fluorinated w-ZnO(10$\bar{1}$0) (11.9 F/nm²), reaction Zn* + 2 F* + 2 CH4(g) → Zn vacancy + Zn(CH3)2(g) + 2 HF(g) at a top Zn atom (originally bonded to 4 F and 1 O), periodic surface cell, 1.34 nm² in area | rev-vdW-DF2//r2SCAN+rVV10 (remark: r2SCAN+rVV10 missed its lab check on which materials etch; the surface is metastable, as it has a lower form) | energy change of the overall reaction per etched atom: 3.90 eV
one Hf atom on free-standing graphene with a 555-777 divacancy | HSE06+rVV10 on r2SCAN+rVV10 geometries (remark: the same calculation in r2SCAN+rVV10 missed its lab check) | binding energy at the global-minimum site with respect to the free atom, positive if bound: 4.25 eV | relative energy of the permeation transition state (reference: isolated atom): -0.42 eV | most favorable site energy, adatom on the perfect sheet as reference: -2.63 eV | energy relative to an adatom on the pristine sheet at the transition state for passing through: 1.21 eV
Si$_{3}$N$_{4}$(0001) (β phase) covered by NH$_{2}$ at 6.0 per nm² and NH at 6.0 per nm², etch step (*N)2(*NH)SiF + H2(g) → (*N)2SiHF···*NH2 (H2 adding across the Si-N back bond (to *NH)), periodic surface cell, 1.50 nm² in area | ωB97M-V//r2SCAN+rVV10 (remark: r2SCAN+rVV10 missed its lab check on barriers) | barrier height measured from the adsorbed state: 2.79 eV | saddle-point energy relative to the separated reactants: 2.75 eV | reverse reaction barrier: 0.96 eV
α-cristobalite SiO$_{2}$(101) slab with single (Q3) silanols at a coverage of 4.9 nm⁻², Si atom (in C2H6ClSi; bonded to 2 C and Cl, and to O of the surface) of the adsorbed product of the step O-H* + SiMe3Cl → O-SiMe2Cl* + CH4, coverage = 0.61/nm2 | HSE06 ΔSCF on r2SCAN+rVV10 geometries (remark: its lab check passed, but had no case like this; the product may have lower forms) | Si 2p3/2 core-level binding energy (CLBE, from the surface's pre-adsorption vacuum level, aligned to one measured peak): 107.87 eV | Si 2p3/2 binding energy shift relative to the substrate peak: -0.82 eV
m-hafnium dioxide, W replacing Hf ($\mathrm{W_{Hf}}$), N↑ − N↓ equivalent to 1 μB at q = +1 and 2 μB at q = 0 | r2SCAN + one-dimensional multiphonon theory with HSE06 coupling (remark: other routes probably dominate; such values missed their lab check badly, and real capture can be far faster) | direct multiphonon electron capture cross-section at room temperature, charge state +1: 9.5e-17 cm²
hydroxylated α-Al$_{2}$O$_{3}$(0001) surface with 15.3 bridging OH groups per nm², B atom (in B2H5; bonded to 4 H and B) of the adsorbed product of the step O-H* + B2H6 → O-B2H5* + H2, coverage = 0.73/nm2 | r2SCAN on r2SCAN+rVV10 geometries (remark: the product may have lower forms) | ground-state Bader charge of B: 1.81 e | net Bader charge of the core-ionized boron atom, core-hole charge included: -0.11 e | gain in QTAIM electron population of the adsorbate due to the core hole (exaggerates the charge transfer): 0.19
gaseous W(CO)5(OH2), name: aquapentacarbonyltungsten | ωB97M-V//ωB97X-D3(BJ) | C 2p character of the excess-electron orbital in the fragmented anion: 42 % | O 2p character of the excess-electron orbital in the fragmented anion: 21 % | W 5d character of the excess-electron orbital in the fragmented anion: 19 % | W 6s character of the excess-electron orbital in the fragmented anion: 4 % | portion of the attached electron's MO in the fragmented anion not spanned by the occupied free-atom shells: 7 % | r$_{rms}$ of the excess-electron orbital (fragmented anion): 2.2 Å
SiH(NMe2)3 adsorbed on AlN(0001), with NH2 on three in four of the top Al atoms and NH3 on the rest, coverage 1.00 per nm², intact | rev-vdW-DF2//r2SCAN+rVV10 (remark: not checked against measurements; the slab has an unscreened polarization field) | adsorption energy, negative when adsorption is favourable: -0.56 eV
CsCl-type IrAl Σ19 (116)[1$\bar{1}$0] symmetric tilt grain boundary | RPBE (remark: not checked against measurements) | work of separation: 3.49 J/m^2
hydroxylated (111) surface of bixbyite-type In$_{2}$O$_{3}$, bearing 3.4 bridging OH groups per square nanometre, reaction O-H* + In(NMe2)3 → O-In(NMe2)2* + HNMe2 (first ligand exchange), slab model with a 1.78 nm² lateral cell | rev-vdW-DF2//r2SCAN+rVV10 (remark: r2SCAN+rVV10 missed its lab check on barriers; no saddle was found; the barrier from the intact adsorbed state is unknown; the path is probably at a poor site) | overall activation energy, largest rise from any state to a later one, with desorption included: 0.77 eV
bare (0001) face of ruthenium, reaction Hf(NMe2)4 → C8H23HfN4* + H* (by C-H scission; Hf(NMe2)4 = tetrakis(dimethylamido)hafnium) at a full inhibitor layer of trimethoxy(propyl)silane (bound by Si(nPr)(OMe)3 → SiC6H15O3* + ½ H2; 1.9 per nm²), less one molecule per cell,, 1.57 nm² periodic slab, gas held at 10 Pa | transition-state theory on r2SCAN+rVV10 (remark: not checked against measurements; an unconfirmed saddle; with estimated vibrations) | Arrhenius E$_{a}$ of the reaction from the adsorbed state at 250 °C: 0.27 eV | lg(A/s⁻¹) for the forward reaction of the adsorbed reactant, T = 250 °C: 13.1 | log10 of the forward rate constant from the adsorbed state (s⁻¹) at 250 °C: 10.5 | log10 of the backward rate constant (s⁻¹) at 250 °C: 5.4 | log10 of the reaction probability per surface collision at 250 °C: 0.0
activated complex through which Si₂H₆ oxidatively adds to PtCl₂(CO) in the gas phase to yield Pt(SiH₃)₂Cl₂(CO), singlet pathway | ωB97X-D3(BJ) | silicon–silicon separation in the breaking bond: 2.45 Å | Mayer bond index of the cleaving Si–Si bond: 0.76 | Pt-Si distance (shorter forming bond): 2.46 Å | Pt-Si Mayer bond order (shorter forming bond): 0.36 | Pt-Si distance (longer forming bond): 2.64 Å | Pt-Si Mayer bond order (longer forming bond): 0.30
polar orthorhombic (Pca21) Hf0.5Zr0.5O2 with Co on 3.12% of the cation sites and compensating vacancies on 1.56% of the O sites, stress-free, one quasi-random Zr16Hf15CoO63 cell, single domain, axis 1 the long one and 3 along the polarization as counted from fluorite | DFT (PBEsol) (remark: not checked against measurements) | second-order elastic constant C11: 352 GPa | second-order elastic constant C22: 368 GPa | second-order elastic constant C33: 368 GPa | second-order elastic constant C23: 123 GPa | second-order elastic constant C13: 110 GPa | second-order elastic constant C12: 137 GPa
hexagonal La2O3 (P-3m1), Mn on La's site, net spin 3 μB at charge +1 and 4 μB at charge 0, in a metastable form at charge 0 | HISS (remark: one charge is never the lowest (negative U); such barriers missed their lab check, and real ones can be far lower) | Marcus barrier for conduction-band electron capture by the +1 charge state: 0.86 eV
InAs (indium monoarsenide), Sr replacing In ($\mathrm{Sr_{In}}$) | HSE06 hybrid DFT (remark: this method missed its lab check) | most positive thermodynamically stable charge state: 0.00 e | lowest stable charge state: -1 e
the aqueous cleavage of the Si-O bond of Si(OH)2F-OSiH3 (a cluster model of SiO2) by water (helped by H3PO4), 3 further explicit waters, etchant at 1 mol/L, associative path | PBE0-D3(BJ)/SMD//B3LYP-D4 (remark: this method missed its lab check) | largest free energy barrier at 25 °C measured from the reactants or any preceding minimum: 53.8 kJ mol⁻¹ | log10 k (Eyring, per bond, k in s⁻¹, 25 °C, 1 M etchant): 3.4
zincblende boron monophosphide, Co replacing B ($\mathrm{Co_{B}}$), 1 × 10²⁰ cm⁻³ defects in the +1 charge state, 1 unpaired electron each, excluding scattering by free carriers | PBEsol (partly with r2SCAN force constants) + T-matrix and Boltzmann transport (remark: the same calculation in r2SCAN missed its lab check on dopants that give free carriers; leaves out scattering by the defect's spin or reorientation; rough, as its spin state depends on the k-points) | average inverse relaxation time for phonon-defect scattering at 1.5 THz: 2.8 ns⁻¹ | average inverse relaxation time for phonon-defect scattering at 2 THz: 16 ns⁻¹ | average inverse relaxation time for phonon-defect scattering at 3 THz: 780 ns⁻¹ | average inverse relaxation time for phonon-defect scattering at 4 THz: 120 ns⁻¹ | average inverse relaxation time for phonon-defect scattering at 6 THz: 180 ns⁻¹ | average inverse relaxation time for phonon-defect scattering at 8 THz: 130 ns⁻¹
dissociative electron attachment to gas-phase PdO producing Pd⁻ and O | B2GP-PLYP-D3(BJ)//ωB97X-D3(BJ) (remark: not checked against measurements) | thermodynamic energy threshold E$_{thr}$ at 0 K: 1.60 eV
Si(111) covered by 1 ML H (one per top Si atom), etch step (*Si)SiF3 + HCl(g) → *SiH + SiClF3(g) (HCl breaking the last Si-Si back bond; once the site has reacted with 2 HF), periodic surface cell, 1.15 nm² in area | rev-vdW-DF2//r2SCAN+rVV10 (remark: not checked against measurements; other bonds change too; the product probably lies well above its usual form) | net reaction energy including product desorption, relative to the separated reactants: -0.38 eV
Mg/Si co-doped zinc-blende GaN (25% Mg and 25% Si, as fractions of cation sites), zero external stress, random alloy modelled by one Ga$_{24}$Mg$_{12}$Si$_{12}$N$_{48}$ SQS | r2SCAN meta-GGA (remark: not checked against measurements) | E − E$_{wz}$: 27.9 meV per formula unit
4H-carborundum, Zr replacing C ($\mathrm{Zr_{C}}$), lattice site of multiplicity 2 and Wyckoff letter a, bonded to 4 Si, bond lengths averaging 1.89 Å | DD-RSH-CAM | shortest Zr–C bond length, q = +1: 2.31 Å | off-center distance of the Zr dopant, charge state +1: 0.97 Å | shortest Zr–Si bond length, q = 0: 2.31 Å | off-center distance of the Zr dopant, charge state 0: 0.99 Å | shortest Zr–C bond length, q = -1: 2.30 Å | off-center distance of the Zr dopant, charge state -1: 0.98 Å
silicon-rich hydrogenated amorphous silicon nitride (SiN:H) with 13% H (modelled as Si52N56H16), reaction Si-N + HF → Si-F + H-N of one molecule with one Si-N bond, at one 1.79 Å bond picked for a low product, with the attacked Si bonded to 3 N and 1 Si, and the leaving N to 3 Si at angles of 111° and 128° to the bond, in the product | r2SCAN+rVV10 (remark: the glass is a bond-switching model) | interatomic distance from the attacked Si center to the leaving-group N: 2.54 Å | internuclear distance r between the attacked silicon and the fluorine of the attacking molecule: 1.65 Å | distance between the F of the molecule and the transferred H: 2.75 Å | r(leaving N···transferred H): 1.02 Å
freestanding ZrO$_{2}$ membrane with (111) faces and 5 cation layers, derived from the polar oIII polymorph (Pca2_1), polar direction c, 46 Å² surface cell with 1 H⁺ attached to the negative face and 1 F⁻ to the positive face | r2SCAN on r2SCAN+rVV10 geometries (remark: not checked against measurements; sensitive to the arrangement of H) | vacuum level difference between the polar faces (positive minus negative): 1.13 eV
W native oxide, modeled as a-WO$_{3}$ with 4.1 OH/nm², reaction O-H* + Hf(NMe2)4 → O-Hf(NMe2)3* + HNMe2 (Hf(NMe2)4 = tetrakis(dimethylamido)hafnium) at a full inhibitor layer of acetic acid (bound by AcOH + OH* → C2H3O2* + H2O; 3.4 per nm²), 1.46 nm² of surface per supercell | r2SCAN+rVV10 (remark: not checked against measurements; may be too low, as electrons probably enter the slab's coarsely sampled conduction band; one patch of a glass that a learned potential made) | ΔE$_{r}$ for forming the adsorbed products from the non-interacting reactants: -2.07 eV | energy of the separated products relative to the separated reactants: -1.82 eV